Computed values

| Compound | Symmetry | Functional | Modulus of elasticity in shear [GPa] | Young's modulus (Y) [GPa] |
|---|---|---|---|---|
| triclinic Ag2ZnBe3Al2Te8 | P1 | r2SCAN+rVV10 | 25 | 65 |